Calculated properties

Crystal & System & Functional & Remark & Result \\
\hline
clean (100)-oriented TiN surface & reaction SiMe2(nOct)(NMe2) → SiMe2(nOct)* + NMe2* (SiMe2(nOct)(NMe2) = (dimethylamino)dimethyl(octyl)silane), 1.78 nm² of surface per supercell & optB88-vdW//r2SCAN+rVV10 & r2SCAN+rVV10 missed its lab check on barriers; crowded by its periodic images & activation energy from the adsorbed state 1.57 eV \\
pristine Mo(110) & reaction C12H28NSi* → CH2* + C11H26NSi* at a full inhibitor layer of (dimethylamino)dimethyl(octyl)silane (bound by SiMe2(nOct)(NMe2) → SiC12H28N* + ½ H2; 2.6 per nm²), 1.54 nm² of surface per supercell & transition-state theory on optB88-vdW//r2SCAN+rVV10 & r2SCAN+rVV10 missed its lab check on layers' densities and losses; an unconfirmed saddle; with estimated vibrations & Arrhenius activation energy for the forward reaction (250 °C) 0.92 eV; log10 k_fwd (k_fwd in s⁻¹) at 250 °C 4.6; log10 of the forward rate per site in s⁻¹ at 250 °C, ignoring the reverse reaction 4.6 \\